At the r2SCAN level, orthorhombic Hf4PdZn (Cmmm, No. 65) shows a V/N of 19.4 A^3/atom.

At the r2SCAN level, monoclinic La3Ce2UN6 (C2/m, No. 12) shows a V/N of 16.9 A^3/atom.

At the r2SCAN level, tetragonal SrIrCuGe2 (I-4m2, No. 119) shows a V/N of 19.0 A^3/atom.

At the r2SCAN level, tetragonal SrPt2GeSi (P4/nmm, No. 129) shows a V/N of 19.0 A^3/atom.

According to r2SCAN, Sc3Ni2Zn (P4/mmm) has a V/N of 16.5 A^3/atom.

At the r2SCAN level, Ca2Ni4AlSn3 (P-4m2) shows a V/N of 18.9 A^3/atom.

At the r2SCAN level, Sc6P3SeS2 (C2/m) shows a V/N of 18.8 A^3/atom.

At the r2SCAN level, tetragonal Sc5PdAl4 (P4/mmm, No. 123) shows a V/N of 18.9 A^3/atom.

At the r2SCAN level, tetragonal Sc5HfAl4 (P4/mmm, No. 123) shows a V/N of 20.0 A^3/atom.

According to r2SCAN, monoclinic Sr3Ag2Zn2 (C2/m, No. 12) has a V/N of 29.3 A^3/atom.

At the r2SCAN level, Mg2Ag3Ga4 (C2/m) shows a V/N of 17.4 A^3/atom.

According to r2SCAN, triclinic Rb2(O2)F6 (P1, No. 1) has a V/N of 18.1 A^3/atom.

At the r2SCAN+U level, tetragonal Sr2YbCu2O4Cl2 (I4/mmm, No. 139) shows a V/N of 15.5 A^3/atom.

According to r2SCAN, CoRh2Se6 (C2/m) has a V/N of 18.6 A^3/atom.

At the r2SCAN level, rhombohedral Lu3Pt4 (R-3, No. 148) shows a V/N of 19.3 A^3/atom.

According to r2SCAN, Chevrel phase CdMo6Se8 has a V/N of 21.0 A^3/atom.